Cu₂Pd₃La₂ (space group Cmcm, #63) was studied in r2SCAN, where its net magnetic moment equals 0.00 μB per atom.
zinc-blende AlAs was studied in r²SCAN+rVV10, where its net magnetic moment equals 0.00 μB per atom.
Within r²SCAN+U, Mo₂MgO₅ (space group Cmcm, #63) is found to have a volume of 12.6 Å³ per atom.
Within r2SCAN, Fe₇Ti (space group Pmmm, #47) is found to have a net magnetic moment of 2.00 μB per atom.